Simulation summary

compound, symmetry, system, method, remark, bulk modulus B0 [GPa]
Os₂Mn₂YLaP₄, "C222, no. 21", -, DFT (PBEsol), -, 149
TiVCo2Sb2, P-4m2, -, MACE-MPA-0 (machine-learned potential), -, 165
K3TeO4Cl, P-43m, -, MACE-MPA-0 (machine-learned potential), -, 25
Mo₂PbBaO₈, "I4̄, no. 82", -, DFT (PBEsol), -, 68
MgCaBa, "I4mm, no. 107", -, hybrid DFT (HSE06), -, 16
VFe2Ni9, Immm, -, DFT (PBEsol), -, 228
In6Te3Se2S, P1, -, HSE06+D3(BJ), doubtful: it relaxed to a cell whose proportions differ from the given one's by over 8%, 36
Sn₂ZnFeO₆, "R3, no. 146", -, DFT (PBEsol), -, 164
Nb4InC2Te, P-6m2, -, SevenNet-l3i5 (machine-learned potential), -, 136
Cu₃WTi₄, "P4/mmm, no. 123", -, PET-OMat-S (machine-learned potential), -, 130
Ti2Pt2Au2InAl, P-4m2, -, MACE-MPA-0 (machine-learned potential), -, 128
Ti6NbMo2Ni3, Cmmm, -, DFT (PBEsol), doubtful: it relaxed to a cell whose proportions differ from the given one's by over 8%, 168
Ti2PdNi3Al2, P-4m2, -, DFT (PBEsol), -, 179
Zn₄Hg₃CdSe₈, "P3m1, no. 156", -, PET-OMat-S+D3(BJ) (machine-learned potential), -, 54
NbK₃O₄, "I4/mmm, no. 139", -, DFT (r2SCAN), -, 72
NbW₂Ta₂, "C2/m, no. 12", -, PET-MAD-S 1.6 (machine-learned potential), -, 164
ScGaCu2O4, P-6m2, 2 + 2 superlattice, PET-MAD-S 1.6 (machine-learned potential), -, 156
KFr₂SbH₂F₄, "I4/mmm, no. 139", -, hybrid DFT (HSE06), -, 24
Hg₆SSe₂Te₃, "Pm, no. 6", -, MACE-MPA-0 (machine-learned potential), -, 37
Na₅H₄F, "C2/m, no. 12", -, SevenNet-l3i5 (machine-learned potential), -, 25
Cd₄MgAgLa, "P4/mmm, no. 123", -, HSE12s, -, 46
BeK₂O₂, "I4/mmm, no. 139", -, MACE-MPA-0 (machine-learned potential), -, 31
In₂Pt₄YCa, "P6̄m2, no. 187", -, DFT (PBEsol), -, 121
CdNa₂Te₂, "P3m1, no. 156", -, DFT (PBEsol), -, 23